First-principles data

With PBE0-D3(BJ), we obtain for the gas-phase reaction SiMe2(OH)2 → SiMe2(OH) + OH a length of the Si-O bond to the dissociating ligand before dissociation of 1.653 Å, a summed Wiberg-Mayer bond order to the departing ligand of 0.78, a relaxed stretching force constant of the bond being broken of 448 N/m, a Bader fragment charge of the leaving ligand before dissociation of -0.83 e and a non-ZPE-corrected dissociation energy to fragments in their unrelaxed geometries of 550 kJ/mol.
With PBE0-D3(BJ), we obtain for the gas-phase reaction SiCl2(OH)2 → SiCl2(OH) + OH a length of the Si-O bond to the dissociating ligand before dissociation of 1.614 Å, a summed Wiberg-Mayer bond order to the departing ligand of 0.81, a relaxed stretching force constant of the bond being broken of 528 N/m, a Bader fragment charge of the leaving ligand before dissociation of -0.80 e and a non-ZPE-corrected dissociation energy to fragments in their unrelaxed geometries of 544 kJ/mol.